Computed values

| formula | space group | case | theory | remark | result |
|---|---|---|---|---|---|
| TaSi2C3 | Cm | neutral Si vacancy (site 4 of 4), 36-atom cell, from the pure elements | PET-OMat-S (machine-learned potential) | doubtful: the cell isn't fully relaxed | formation energy 2.70 eV |
| Ag1 Co1 Y4 | No. 15 | (100)-oriented surface, film 8.1 angstroms in thickness | DFT (PBEsol) | doubtful: the cells may differ in a second way, such as a distortion that only some of them made, so their differences needn't come from the stated change | surface energy 1.14 J/m² |
| molybdenum diarsenide | No. 12 | - | rev-vdW-DF2 | - | density of states within about 0.2 eV of the Fermi level 0.365 states/eV per atom |
| F6 Ru1 Tl1 | No. 166 | (11-20)-oriented surface, film 3.9 angstroms in thickness | DFT (PBEsol) | - | largest spin moment on one atom 1.714 μB |
| C3 Hf2 Nb1 W1 | No. 2 | - | DFT (r2SCAN) | - | density of states within about 0.4 eV of the Fermi level 0.337 states/eV per atom; energy of mixing from Hf2W2C3 and Hf2Nb2C3 in the C2/m structure -3.420 meV/atom |
| Cs2PbSn2Te4 | C2/m | (010) surface, 8.8 Å film | PBEsol+D3 | - | electron affinity 3.46 eV |
| Ba2PdCuN | P4/mmm | - | DFT (r2SCAN) | - | lattice constant a 5.658 Å; lattice constant c 3.680 Å |
| Ca1 Mg1 P2 Sr1 | - | (110) film, ~8 Å thick, indexed on the ordered crystal's axes, outermost Ca replaced by Hg | DFT (PBEsol) | - | theoretical smallest direct gap 0.809 eV |
| Al1 Pt5 | No. 65 | platinum-site cobalt (site 1 of 3), sublattice concentration 1/30 | DFT (PBEsol) | - | substitution energy 0.17 eV |
| Hf2 S5 Se3 Ti2 | No. 6 | selenium-site bismuth (site 1 of 3), sublattice concentration 1/6 | PET-OMat-S+D3(BJ) (machine-learned potential) | - | substitution energy 2.14 eV |
| TiCuAl | Imma | In substituting for Al, 1 in 12 | DFT (PBEsol) | doubtful: it relaxed to a cell whose proportions differ from the given one's by over 8% | density of states within about 0.4 eV of the Fermi level 0.861 states/eV per atom; spin polarisation near the Fermi level -6.92 %; net spin moment of the cell 10.61 μB; largest spin moment on one atom 0.737 μB |
| IrRh2Ni5 | I4/mmm | - | DFT (PBEsol) | - | magnetic moment 0.36 μB per atom |
| Hf3 Pd2 Ru1 | No. 123 | - | r2SCAN-L | doubtful: it includes the strain energy of another functional's geometry | formation energy -0.65 eV per atom |
| Ag1 Al3 Cu1 | No. 164 | silver-site palladium, sublattice concentration 1/8 | DFT (r2SCAN) | - | substitution energy -2.36 eV |
| Bi1 Cu1 | - | bismuth-site indium (11-fold site) in a sheet, sublattice concentration 1/16 | hybrid DFT (HSE06) | - | substitution energy 0.15 eV |
| C1 Mo1 W1 | No. 164 | neutral tungsten-site vacancy, supercell size: 24 atoms | DFT (PBEsol) | - | density of states within about 0.4 eV of the Fermi level 0.488 states/eV per atom |